Calculations on an In atom (bonded to 5 O; 2.63 Å from the defect) at an O vacancy (charge 0; the missing O was bonded to 3 In; nearest metals In at 1.8 Å, In at 2.0 Å, In at 2.6 Å, Ga at 3.4 Å and Ga at 4.0 Å) in amorphous In-Ga-Zn oxide (In:Ga:Zn = 1:2:1) with HSE06 on r2SCAN geometries (remark: such values missed their lab check, which had only other elements; a learned potential made the glass; includes a lasting rearrangement of the glass) yield a ¹¹⁵In C_Q of -295 MHz.
Calculations on the reaction CH3C(CH2)NCCHN* → CH3C(CH)NCCHN* + H* on Al/Co-terminated CoAl(110) with optB88-vdW//rev-vdW-DF2 (remark: the same calculation in rev-vdW-DF2 missed its lab check) yield an activation barrier relative to the adsorbed reactant of 0.28 eV.
Calculations on a Si vacancy near the interface of SiO2 on Si(110) (8.6 Å into the Si from interface 1, at a site bonded to 4 Si) with DFT (r2SCAN) (remark: one site in one model; the same calculation in HSE06 missed its lab check) yield an effective correlation energy U_eff at charge state +1 of 0.27 eV, an effective correlation energy U_eff at charge state 0 of 0.52 eV, an effective correlation energy U_eff at charge state -1 of 0.21 eV and an effective correlation energy U_eff at charge state -2 of 0.66 eV.
Calculations on bis(2,4-dimethylpentadienyl)ruthenium adsorbed on bare cubic TaN(100), distorted (surface cell area 1.54 nm²) with transition-state theory on rev-vdW-DF2//r2SCAN+rVV10 (remark: not checked against measurements; includes a rearrangement of the surface; its electronic state is in doubt; the adsorbed molecule has a nearly broken bond; the ideal slab's distortion is peculiar to this cell) yield an Arrhenius desorption activation energy of the intact molecule at 250 °C of 3.65 eV, a log10(k_des/s⁻¹) for molecular desorption at 150 °C of -23.4, a log10(k_des/s⁻¹) for molecular desorption at 250 °C of -15.0, a log10(k_des/s⁻¹) for molecular desorption at 350 °C of -9.4 and a log10(k_des/s⁻¹) for molecular desorption at 450 °C of -5.4.
With transition-state theory on r2SCAN+rVV10, we obtain for the reaction OctSH → C8H17S* + H* (by S-H scission; OctSH = 1-octanethiol) on amorphous Al2O3 film surface with an areal OH density of 7.2/nm² (surface cell area 2.22 nm², p = 10 Pa) (remark: this method missed its lab check on sticking probabilities; one patch of a glass that a learned potential made; the slab has a lower form; with estimated vibrations) a log10 of the prefactor of the reaction from the adsorbed state in s⁻¹ at 250 °C of 12.1 and a log10 of the first-order rate constant for reaction of the adsorbed species, in s⁻¹, at 250 °C of 6.3.
With DD-RSH-CAM, we obtain for interstitial C in zinc-blende ZnSe (F-43m) (remark: a lower state may be missing; this method missed its lab check) a (3+/2+) CTL above the VBM of 0.32 eV, a (3+/2+) CTL below the CBM of 2.76 eV, a (2+/1+) CTL above the VBM of 0.75 eV, a (2+/1+) CTL below the CBM of 2.33 eV, a (1+/0) CTL above the VBM of 1.26 eV and a (1+/0) CTL below the CBM of 1.82 eV.
With RPBE//PBE0-D3(BJ), we obtain for the gas-phase reaction BHCl2 → BCl + HCl (remark: the same calculation in ωB97M-V missed its lab check on main-group barriers; the saddle lies below the separated products) a ΔH‡(298 K), single step of 316.7 kJ/mol.
With PBEsol on rescaled r2SCAN geometries, we obtain for cleavage through a sheet of Y on Cu sites in the (111) plane of Cu (Fm-3m) (4.52 Y per nm² or 1 per 4 primitive cells of the plane, neutral cell, cut between atomic planes 2.06 Å apart) (remark: not checked against measurements) an energy per unit cross-sectional area to cleave into two relaxed surfaces of 1.781 J/m^2.
With r2SCAN-D4/SMD//B3LYP-D4, we obtain for the aqueous scission of the silicon–oxygen bond in Si(OH)2F-OSi(OH)3 (a molecular model for SiO2) by H3PO4 in the presence of H3O⁺ (associative reaction path, 1 M etchant as a preformed complex, 3 added explicit waters) (remark: this method missed its lab check) a ΔG of the reactant complex vs. separated reactants (25 °C) of -5.7 kJ/mol, a first transition-state free energy referenced to the reactants at infinite separation (silicon–oxygen bond formation, 25 °C) of 37.7 kJ/mol, a relative Gibbs energy of intermediate 1 (adduct, 25 °C, separated reactants = 0) of 24.9 kJ/mol, a relative Gibbs energy of TS2 (hydrogen transfer, 25 °C, separated reactants as zero) of 44.2 kJ/mol, a Gibbs free energy of the second intermediate (adduct) relative to the separated reactants at 25 °C of 43.8 kJ/mol and a free energy of the third transition state (Si-O bond breaking) with respect to the isolated reactants at 25 °C of 45.1 kJ/mol.
Calculations on the reaction Pt(cyclo[CH2CH2CHCHCH2CHCHCH])* → Pt* + cyclo[CH2CH2CHCHCH2CHCHCH]* on Si-terminated PtSi(011) (axes b < a < c) with r2SCAN+rVV10//rev-vdW-DF2 (remark: the same calculation in rev-vdW-DF2 missed its lab check; a much lower path may exist; no saddle, and the path may rise further) yield a ΔE_max of the proposed path vs. adsorbed reactant of 1.38 eV.
With transition-state theory on rev-vdW-DF2//r2SCAN+rVV10 (no better than guessing on published processes), we obtain for the initial uptake of MoCl5 after the inhibitor (dimethylamino)trimethylsilane (100 Pa; a full layer wherever it stays) on bare Mo(110) versus dried amorphous SiO2, with strained, exposed Si and 1.4 free OH per nm² (10 Pa precursor partial pressure) (remark: this method missed its lab check on sticking probabilities; first steps on ideal surfaces, not a film's selectivity; one patch of a glass that a learned potential made; the limits are for a further step that takes 1 s or no time; the slab has a lower form; this approach missed its lab check on selectivity; uptake on Mo(110) may be too high) a lower limit of log10 of the uptake rate on Mo(110) over that on dried SiO2 (400 °C) of 7.5, a lower limit of log10 of the uptake rate on Mo(110) over that on dried SiO2 (550 °C) of 7.0, a upper limit of log10 of the uptake rate on Mo(110) over that on dried SiO2 (400 °C) of 10.5 and a upper limit of log10 of the uptake rate on Mo(110) over that on dried SiO2 (550 °C) of 11.7.
Calculations on a Cl atom (bonded to W, and to 2 Ru of the surface; one of 2 alike) of intact adsorbed WCl5 on Ru(0001) (clean surface) (surface concentration Γ = 0.99 nm⁻²) with PBEsol ΔSCF on r2SCAN+rVV10 geometries (remark: its lab check passed, but had no case like this; at best metastable, as a reacted form is lower) yield a Cl 2p3/2 core-level binding energy relative to E_F (calibrated against one experimental peak) of 199.07 eV.